Within HISS, H_i defect in amorphous In-Ga oxide, cation ratio In:Ga = 1:2 (model 5 (180 atoms/cell), Fermi level at EC, reservoir ½H2) (remark: a learned potential made the glass; not checked against measurements; includes a lasting rearrangement of the glass) is found to have a formation energy of the charge -1 defect at its most stable site as an OH group with two electrons trapped alongside of -0.13 eV.

Within r2SCAN, a free-standing 0.64 nm thick (0001) film of Ru (P63/mmc) (3 atomic layers, with 7.9 H atoms/nm² adsorbed in an ordered layer on the top face, 300 K, current along [1-100]) (remark: not checked against measurements) is found to have a ballistic electrical conductance per unit transverse length of 12.5 G₀/nm, a ballistic electrical conductance divided by cross-section area of 1.51 ×10¹⁵ S/m², a ballistic conductance per area normalized to the bulk value of 1.08, a σ/σ_bulk in the constant relaxation time approximation with τ = τ_bulk of 0.845 and a ballistic conductance normalized to the clean-film value in the same crystallographic direction of 0.950.

The band of the O-H stretch of weakly hydrogen-bonded OH bonded to two Al (mixed with the O-H stretch of OH bonded to two Al; one mode per cell) at the reacting site after the step O-H* + SiH2Cl2 → O-SiH2Cl* + HCl on hydroxyl-terminated α-Al2O3(0001) (15.3 μ-OH/nm²) (in-plane cell area of 1.4 nm²) was studied in r2SCAN+rVV10 (remark: the product may have lower forms), where its d_avg of the bonds involved in the stretching mode equals 0.960 Å, its Cartesian interatomic force constant along the bond equals 49.1 eV/Å², its portion of the band attributable to the stated motion equals 51 % and its length of the H···Cl hydrogen bond equals 2.34 Å.

Within r2SCAN+rVV10, initially bare monoclinic HfO2(-111), after adsorbing 6.9 HBr per nm² (1.31 nm² cell) (remark: a rebuilt layer, which a real surface needn't reach) is found to have a mean Bader charge of added H bonded to 1 O of 0.62 e and an average H-O distance for added H with 1 bonded O neighbors of 0.986 Å.

An F atom (in C5H2F6O2; bonded to C; one of 6 alike) of reacted hexafluoroacetylacetone (enol) (inserted into a surface Si-Si bond) on Si(100)-2×1 surface saturated with H–Si–Si–OH dimers, all oriented the same way within a row (surface concentration Γ = 0.85 nm⁻²) was studied in r2SCAN on r2SCAN+rVV10 geometries (remark: other products may be lower), where its atoms-in-molecules (AIM) charge on F in the ground state equals -0.67 e, its QTAIM charge of F in the presence of the core hole, including the hole's charge equals 0.06 e, its Bader electron gain ΔN of the adsorbate in response to core ionization (overestimates the transferred charge) equals 0.19 and its full span of initial-state F 1s XPS shifts within the set of like atoms (highest − lowest) equals 0.26 eV.

The reaction O-H* + MoF6 → O-MoF5* + HF at a full inhibitor layer of bis(dimethylamino)dimethylsilane (bound by SiMe2(NMe2)2 + H* → SiC4H12N* + C2H7N; 2.1 per nm²), less one molecule per cell, on a-SiO2 (4.1 OH/nm²) (1.45 nm² slab cell, gas phase at 10 Pa) was studied in transition-state theory on rev-vdW-DF2//r2SCAN+rVV10 (remark: not checked against measurements; its electronic state is in doubt; one patch of a glass that a learned potential made; the reference layer relaxed to a lower form; the slab has a lower form; with estimated vibrations), where its Arrhenius activation energy of the reaction from the adsorbed state at 400 °C equals 1.04 eV and its log10 of the first-order rate constant for reaction of the adsorbed species, in s⁻¹, at 400 °C equals 4.3.

Within r2SCAN, a Zn atom (bonded to 4 O; 3.97 Å from the defect) at interstitial H (charge -1; as a hydroxyl; nearest metals Zn at 2.5 Å, Ga at 2.6 Å, Ga at 2.6 Å, Zn at 2.7 Å and In at 3.0 Å) in amorphous form of InGaZnO4 (remark: not checked against measurements; a learned potential made the glass; it may ionize in a larger cell; metals trap two of the electrons, and in HSE06 such forms are almost never as stable as charge +1; includes a lasting rearrangement of the glass; without the cell's charged background, about 0.2 eV higher per unit of positive charge; with the core hole its sign may differ) is found to have an initial-state chemical shift of the Zn 1s binding energy from its mean in the defect-free film of 0.04 eV and a change in the atom's initial-state Zn 1s binding energy on introducing the defect of 0.08 eV.

the aqueous cleavage of the Si-O bond of SiH2(SiH3)-OH (a cluster model of silicon) by HF with H3O⁺ (3 further explicit waters, etchant at 1 mol/L, its parts already together, associative path) was studied in ωB97M-V/SMD//B3LYP-D4 (remark: this method missed its lab check; no saddle was found, so a constrained structure stands in for it), where its Gibbs free energy change ΔG on going from the separated reactants to the second TS (Si–O scission) at 25 °C equals 12.0 kJ/mol.

Within PBE0-D3(BJ)//ωB97X-D3(BJ), the gas-phase dissociative electron attachment e⁻ + NiCp2 → NiCp⁻ + Cp (remark: not checked against measurements; a ground state's spin is unsure) is found to have a thermodynamic energy threshold E_thr at 0 K of 2.73 eV.

the gas-phase reaction SiEtCl3 → SiHCl3 + C2H4 was studied in r2SCAN-D4//PBE0-D3(BJ) (remark: not checked against measurements), where its reaction enthalpy change, ΔH_rxn (298 K) equals 154.4 kJ/mol.

Within ωB97X-D3(BJ), gaseous RhS (name: rhodium monosulfide) is found to have a net Hirshfeld charge on the Rh atom of 0.24 e, a net Hirshfeld charge on the S atom of -0.24 e, a Hirshfeld spin density on Rh of 1.89 and a Hirshfeld spin density on S of 1.11.

Within r2SCAN+rVV10 on r2SCAN geometries, aluminum interstitial in methylated silica glass (SiCOH) with two methyls per three silicon atoms (q = +1 e, averaged over the simulation cells) (remark: not checked against measurements; the glass is a bond-switching model; charge or spin leaves the guest in some cells; a lower path may be missing) is found to have an Em (10 Å, from lowest-energy site) of 3.43 eV.

An O atom (bonded to 1 Al at 1.87 Å and 2 Hf at 2.10 to 2.11 Å; bonded to the added Al; 2.0 Å into the amorphous HfO2 from the electrode's outer plane) at Al on Ti's site (in the electrode's outer plane) in a stack of a-HfO2 between two Ti3AlC(001) contacts was studied in r2SCAN ΔSCF (remark: atoms' shifts narrowly missed their lab check; one small model of the interface; the stack's own moments are left out; the oxide's binding energies are probably too high), where its O 1s binding energy relative to the Fermi level, calibrated to one measured line equals 531.42 eV.

the aqueous cleavage of the Si-O bond of Si(OSiH3)2(NH2)-OSiH3 (a cluster model of silicon oxynitride) by water (helped by H3PO4) (3 further explicit waters, etchant at 1 mol/L, associative path) was studied in ωB97M-V/SMD//B3LYP-D4 (remark: this method missed its lab check), where its free energy of the product complex with respect to the isolated reactants at 25 °C equals 10.9 kJ/mol.

Within PBEsol, Pca2_1 ZrO2:Si with 3.12% Si on the cation sublattice and 1.56% uncompensated O vacancies on the O sublattice (σ = 0, Zr31SiO63 SQS (one configuration), homogeneous P reversal through P4_2/nmc) (remark: not checked against measurements) is found to have a transition-state energy for polarization switching, relative to the initial polar state of 27.8 meV per formula unit, a ΔE between final and initial polarization states, E_final − E_initial, with dopants kept on their original sites of 13.2 meV per formula unit and a Ps along c (ΔP/2) of 50.7 μC/cm2.

the reaction Si(CH3)2(N(C(CH3)(NCH(CH3)2))(CH(CH3)2))* → iPr-amd* + Si(CH3)2* on Cu(111) (iPr-amd: N,N'-diisopropylacetamidinate) was studied in r2SCAN+rVV10//rev-vdW-DF2 (remark: the same calculation in rev-vdW-DF2 missed its lab check), where its forward barrier Ea,fwd, referenced to the adsorbed reactant equals 0.63 eV.

gaseous Ag(OH) was studied in PBE0-D3(BJ), where its permanent electric dipole moment equals 4.46 D, its energy of the highest occupied molecular orbital equals -6.87 eV, its calculated ε_LUMO − ε_HOMO equals 4.12 eV, its zero-point vibrational correction equals 30.9 kJ/mol, its S° at T = 298 K equals 254 J/(mol K) and its harmonic wavenumber of the strongest infrared band equals 779 1/cm.

Within RPBE//rev-vdW-DF2, MoOI2 on tetragonal MoSi2(112) with Si termination (remark: the same calculation in rev-vdW-DF2 missed its lab check on binding energies; some starts fell apart, so it may be short-lived) is found to have a G_ads (harmonic), 10 Pa, 200 °C of -1.40 eV, a G_ads (harmonic), 10 Pa, 300 °C of -1.08 eV and a G_ads (harmonic), 10 Pa, 400 °C of -0.77 eV.

indium solute at the Σ5 (210)[001] coincidence-site-lattice symmetric tilt boundary in bcc molybdenum (Γ = 1/0.89 atoms/nm²) was studied in PBEsol (remark: only its sign in r2SCAN was checked against measurements), where its Rice-Wang embrittlement energy per solute atom, signed negative for embrittlers and positive for cohesion enhancers, solute at its lowest-energy site on either fracture surface equals -1.85 eV.

the vapor-phase ligand metathesis of SiF4 with Al(CH3)2Cl giving SiClF3 and Al(CH3)2F was studied in r2SCAN-D4//ωB97X-D3(BJ) (remark: not checked against measurements), where its enthalpy change from reactants to products at 298 K equals 32.1 kJ/mol.

Interstitial Fe in 4H-SiC (P63mc) was studied in r2SCAN, where its Bader charge on Fe for defect charge state q = +2 equals 0.41 e, its Bader charge on Fe for defect charge state q = 0 equals 0.05 e, its Bader charge on Fe for defect charge state q = -1 equals -0.27 e and its Bader charge on Fe for defect charge state q = -2 equals -0.56 e.

the gas-phase reaction Ru(C2H5)Cp(CO) + Si(OH)(OSiH3)3 → RuH(OSi(OSiH3)3)(C2H5)Cp(CO) (second reactant: a molecular model of a lone silanol; surface modeled: silica) was studied in PBE0-D3(BJ)//ωB97X-D3(BJ) (remark: not checked against measurements; a species has a lower, rearranged form), where its enthalpy change from reactants to products at 298 K equals 22.8 kJ/mol.

Within HSE06 on r2SCAN geometries, an In atom (bonded to 6 O; 3.99 Å from the defect) at an O vacancy holding one H (charge +1; as H on metal; the missing O was bonded to 3 In and 1 Zn; nearest metals In at 1.9 Å, In at 2.5 Å, Zn at 2.6 Å, In at 2.7 Å and In at 3.3 Å) in amorphous oxide with a metal composition of In:Ga:Zn = 2:1:1 (remark: such values missed their lab check, which had only other elements; a learned potential made the glass; includes a lasting rearrangement of the glass) is found to have an indium-115 quadrupolar coupling C_Q of -265 MHz.

Within r2SCAN ΔSCF on r2SCAN+rVV10 geometries, a Si atom (in ClH3NSi; bonded to H, N and Cl, and to N of the surface) of the adsorbed product of the step N-SiHCl2* + NH3 → N-SiHCl(NH2)* + HCl (earlier: SiHCl3 binds at N-H and loses Cl as HCl) on β-Si3N4(0001) with 6.0 NH2 and 6.0 NH per nm² (coverage 0.67 per nm²) (remark: its lab check passed, but had no case like this; the product may have lower forms) is found to have a Si 2p3/2 core ionization energy (relative to the vacuum level of the surface with no adsorbate, calibrated using one experimental peak) of 106.10 eV, a Si 2p3/2 relative binding energy (substrate line set to zero) of 1.43 eV, an initial-state part of BE(Si 2p3/2) − BE(substrate Si 2p3/2) of 0.89 eV and a final-state term of ΔEB(Si 2p3/2) relative to the substrate peak of 0.54 eV.

Within r2SCAN+rVV10, the (10-10)-oriented 180° domain wall in CuBr with the wurtzite structure ((10-10) inversion domain boundary, IDB* structure, εxx = εyy = -3% with z ∥ c) (remark: this method missed its lab check) is found to have a dilation across the domain wall of -15 pm.

Within RPBE//rev-vdW-DF2, CHCHCHCC on the silicon-terminated PtSi(011) surface, Miller index referred to axes b < a < c (remark: the same calculation in rev-vdW-DF2 missed its lab check; the surface itself rearranges) is found to have an E_form using CH4 gas and H2 gas as references of 8.08 eV.

Within LAK on r2SCAN geometries, an In atom (bonded to 5 O at 2.09 to 2.41 Å) in amorphous In2O3 (defect-free, quenched sample 2) (remark: such values missed their lab check, which had only other elements; a learned potential made the glass; the sign means little, as η is near 1) is found to have an indium-115 quadrupolar coupling C_Q of 156 MHz.

Within r2SCAN, a Ga atom (neighbours O at 1.80, 1.81, 1.85 and 1.85 Å; nearest metal Ga at 3.02 Å; 4.53 Å from the defect) at an O vacancy (charge +1; the missing O was bonded to 3 Ga; nearest metals Ga at 1.7 Å, Ga at 1.9 Å, Ga at 2.4 Å, Ga at 3.3 Å and Ga at 3.6 Å) in amorphous Ga2O3 (remark: a learned potential made the glass; this form is never the stable one in HSE06) is found to have a s contribution to the local spin moment in the PAW sphere of 0.004 electrons, a p-orbital spin population in the atom's PAW sphere of 0.004 electrons and a d contribution to the atomic spin moment inside the PAW sphere of 0.001 electrons.

Within r2SCAN, Pb3Sr (No. 221) (r²SCAN geometry) (remark: the lattice has imaginary phonons at 295 K in one or more functionals) is found to have a ρ₀λ product (constant mean free path approximation) of 25.4 ×10⁻¹⁶ Ω m².

Within B3LYP-D4/C-PCM, the aqueous oxidation of the Si-Si bond of Si(OH)-Si across the dimer of a nine-atom cage cut from Si(100) and capped with H (a cluster model of silicon) by peracetic acid (extra explicit H2O: 3, etchant: 1 mol/L, reaction type: multistep oxidation) (remark: this method missed its lab check) is found to have a ΔG at 25 °C from the lower to the upper of the two points defining the ωB97M-V barrier of 72.9 kJ/mol.

A Cl_i center in BN (No. 216) was studied in r2SCAN with HSE06 band edges (remark: a lower state may be missing; not converged with the cell's size; the host's gap may be too narrow), where its acceptor ionization energy (0/1-) equals 4.63 eV and its (0/1-) CTL below the CBM equals 1.16 eV.

WF6 adsorbed on amorphous Si2N2O with 1.7 NH2, 3.4 OH and 3.4 NH per nm² (coverage 0.85 per nm², intact) was studied in r2SCAN+rVV10 (remark: one small patch, and a learned potential made the glass; the surface is metastable, as it has a lower form; a bond of the surface opens), where its net Bader charge of the adsorbate equals -0.44 e and its ΔE_vac on adsorption equals 1.12 eV.